Computed values

r2SCAN+rVV10 run on amorphous SiO2 with 4.1 OH groups/nm², surface Si atom (bonded to 3 O, and to Si of the adsorbate; 3.3 Å below the adsorbate-free surface's top heavy atom) beside reacted SiCl2 (inserted into a surface Si-O bond), surface coverage 0.69 nm⁻² (remark: one small patch, and a learned potential made the glass; the surface is metastable, as it has a lower form; other products may be lower) finished: smallest bonded Si–O distance = 1.62 Å, maximum Si–O bond length = 1.63 Å, bond distance r(Si–Si) to the adsorbate = 2.40 Å